{"formula": "gadolinium hafnium tantalum boride (GdHf2TaB6)", "sg": "Pm", "xc": "r2SCAN", "net magnetization [Bohr magnetons per atom]": 0.00}
{"formula": "thallium bismuth selenide (TlBiSe2)", "sg": "Fd-3m", "xc": "r²SCAN+rVV10", "mass density [g/cm³]": 8.12, "energy above the lowest-energy combination of other phases [meV/atom]": 11, "cohesive energy per atom [eV/atom]": 3.07}
{"formula": "strontium lanthanum cobalt oxide (SrLaCoO4)", "sg": "C2/m", "xc": "r²SCAN+U", "mass density [g/cm³]": 6.36, "energy above the lowest-energy combination of other phases [meV/atom]": -31}
{"formula": "KNiBO3", "sg": "P213", "xc": "r²SCAN+U", "formation energy [eV/atom]": -2.04}
{"formula": "K2Na2WO5", "sg": "C2/m", "xc": "r²SCAN+rVV10", "mass density [g/cm³]": 4.07, "cohesive energy per atom [eV/atom]": 4.85}
{"formula": "silver iron oxide (Ag2FeO3)", "sg": "C2/m", "xc": "r²SCAN+U", "largest site-resolved magnetic moment [μ_B]": 3.99, "μ_0M_s [T]": 0.00, "magnetic energy difference ΔE = E_other − E_FM (lowest-energy other order) [meV per magnetic atom]": -26}
{"formula": "indium vanadium fluoride (InVF3)", "sg": "R-3", "case": "start: HSE06", "xc": "DFT (HSE06)", "HSE06 generalized Kohn–Sham gap underlying the G₀W₀ calculation [eV]": 1.90}
{"formula": "SmBi2", "sg": "Cmcm", "xc": "the free ion's multiplets", "free-ion μ_eff of the f ion at 300 K [μ_B]": 1.6}
{"formula": "potassium tetrafluoroaluminate (KAlF4)", "sg": "P4/mbm", "xc": "r²SCAN+rVV10", "formation energy [eV/atom]": -3.69}
{"formula": "lithium calcium yttrium fluoride (LiCaYF6)", "sg": "C2/c", "xc": "r2SCAN", "mass density [g/cm³]": 3.67, "energy above the lowest-energy combination of other phases [meV/atom]": 45, "cohesive energy per atom [eV/atom]": 5.53}
{"formula": "magnesium manganese sulfide (Mg3MnS4)", "sg": "Cmmm", "xc": "HSE06", "spin-alignment-induced bandgap narrowing in HSE06 [eV]": 0.26, "FM-state bandgap (HSE06) [eV]": 2.98}
{"formula": "nickel oxide (Ni5O8)", "sg": "R-3m", "xc": "r²SCAN+U", "net magnetization [Bohr magnetons per atom]": 0.00}
{"formula": "K3Lu(O2)3", "sg": "R32", "xc": "HSE06", "formation energy [eV/atom]": -1.32}
{"formula": "GaI3", "sg": "P21/c", "xc": "r²SCAN+D4", "mass density [g/cm³]": 4.48, "energy above the lowest-energy combination of other phases [meV/atom]": -119, "experimental value": "density = 4.5 g/cm³ (monoclinic, 298 K)"}
{"formula": "Al3AsO6", "sg": "R3", "xc": "HSE06", "calculated VBM–CBM gap [eV]": 5.50}
{"formula": "Li2PtO3", "sg": "C2/m", "xc": "r2SCAN", "net magnetization [Bohr magnetons per atom]": 0.00}